Calculated properties

Y6AlGaC2 (#225), neutral Ga antisite on the Y site, 30-atom supercell, referenced to the pure elements by DFT-r2SCAN → E_form 2.07 eV
2H graphite (carbon), neutral single vacancy (site 1 of 2), biaxially strained by +3% in the (0001) plane, supercell of 48 atoms, pure-element chemical potentials by LCBOP (force field) (remark: doubtful: it includes the strain energy of another functional's geometry) → E_form 7.11 eV
PtPd5Si3 (Amm2), neutral Si-on-Pd antisite (site 2 of 3), 36-atom cell, from the pure elements by DFT-PBE → E_form 2.52 eV
CuPt-type In0.5Ga0.5As, neutral vacancy on the In sublattice, 28-atom supercell, referenced to the pure elements by DFT-PBEsol (remark: doubtful) → E_form 2.83 eV
CuZr2Sb3 (P-4m2), neutral Sb vacancy (8-fold site), 24-atom cell, from the pure elements by SevenNet-l3i5 (machine-learned potential) → E_form 2.40 eV
argutite (germanium oxide), neutral vacancy on the O sublattice, 48-atom simulation cell, Ge-rich chemical potentials by DFT-r2SCAN → E_form 2.34 eV
MgZnO2 (R-3m), neutral Mg-on-Zn antisite, 32-atom cell, from the pure elements by MACE-MPA-0+D3(BJ) (machine-learned potential) → E_form -3.04 eV
R8 Si (R-3), neutral Si interstitial, 32-atom cell, from the pure elements by DFT-r2SCAN (remark: doubtful: it includes the strain energy of another functional's geometry) → E_form 3.01 eV